Calculated properties

Crystal & Case & Method & Remark & Result \\
\hline
unsupported 5-cation-layer (111) slab cleaved from ferroelectric o-Hf$_{0.5}$Zr$_{0.5}$O$_2$ (Pca21) & polar axis along c, alternating Hf and Zr planes, 1 HCl adsorbed per 45 Å² surface cell on each side & one-shot HSE06 on r2SCAN+rVV10 orbitals and geometries & not checked against measurements; sensitive to the arrangement of H; the k-mesh can miss a band edge & electron affinity from the bulk CBM at the positive polar surface 2.40 eV; electron affinity from the bulk CBM at the negative polar surface 4.00 eV \\
free-standing (110) film of 5 cation layers cut from zinc blende (F-43m) GaN & indexed with a = 4.5 Å, b = 4.5 Å, c = 4.5 Å, no adsorbates & one-shot HSE06 on r2SCAN+rVV10 orbitals and geometries & not checked against measurements; the k-mesh can miss a band edge & depth of the bulk conduction band minimum below the mean vacuum level of the two faces 3.83 eV \\
a free-standing (111) film of 5 cation layers cut from polar orthorhombic (Pca21) ZrO2 & polar axis c, with 2 H2O taken up on each face per 46 Å² cell & one-shot HSE06 on r2SCAN+rVV10 orbitals and geometries & not checked against measurements; it may have no barrier to the lower form; sensitive to the arrangement of H; only metastable; the k-mesh can miss a band edge & electron affinity from the bulk CBM at the positive polar surface 1.67 eV; electron affinity from the bulk CBM at the negative polar surface 2.95 eV \\
freestanding anatase-phase (I41/amd) TiO$_2$ nanosheet with (100) faces and 8 cation layers & unpassivated & r2SCAN+rVV10 & not checked against measurements; the k-mesh can miss a band edge & depth of the bulk conduction band minimum below the mean vacuum level of the two faces 4.86 eV \\
unsupported 5-cation-layer HfO$_2$ (211) slab cleaved from the antipolar Pbca phase & Miller indices referred to a 10.0 × 5.2 × 5.0 Å cell, under -3% biaxial strain, clean surfaces & r2SCAN+rVV10 & not checked against measurements; the k-mesh can miss a band edge & depth of the bulk conduction band minimum below the mean vacuum level of the two faces 2.99 eV \\
a free-standing (110) film of 4 cation layers cut from rutile (P42/mnm) GeO2 & 2×1 cell, with 2 H2O taken up on each face per 36 Å² cell & one-shot HSE06 on r2SCAN+rVV10 orbitals and geometries & not checked against measurements; sensitive to the arrangement of H; the k-mesh can miss a band edge & depth of the bulk conduction band minimum below the mean vacuum level of the two faces 4.21 eV \\
freestanding rutile-type SnO$_2$ (P42/mnm) nanosheet with (100) faces and a thickness of 6 cation layers & (2×1) surface cell of 30 Å², 2 NH$_3$ adsorbed per side & one-shot HSE06 on r2SCAN+rVV10 orbitals and geometries & not checked against measurements; sensitive to the arrangement of H; a one-shot gap may be too wide; the k-mesh can miss a band edge & mean electron affinity of the two faces 2.49 eV; calculated band gap (counting any surface states) 3.30 eV \\
a free-standing (11-20) film of 2 cation layers cut from α (corundum, R-3c) Al2O3 & indexed on a 4.8 × 4.8 × 13.0 Å cell, bare & r2SCAN+rVV10 & not checked against measurements; it may have no barrier to the lower form; only metastable; the k-mesh can miss a band edge & depth of the bulk conduction band minimum below the mean vacuum level of the two faces 1.23 eV \\